First-principles data

crystal, theory, Mg-S bond length (central atom to ligand) [Å], IAO atomic charge at the Mg center [e], QTAIM atomic charge q(Mg) at the central atom [e]
gaseous Mg(SMe)2, PBE0-D3(BJ), 2.284, 1.45, 1.59